Sc3In2BN6 (P3m1) by PBEsol => density 5.947 g/cm³, mean distance to the nearest neighbour 2.178 Å, lattice constant a 3.126 Å, lattice constant c 15.15 Å, mean distance from the B site to its 6 nearest neighbours 2.027 Å
kesterite-type ZnCu2SiSe4 by r2SCAN => volume 21.1 Å³ per atom
Bi2S3, sheet by LDA => mean electron effective mass 0.14 electron masses
Cu2K2Cl3Br3 (Cm, #8) by PBEsol => theoretical band gap 0.00 eV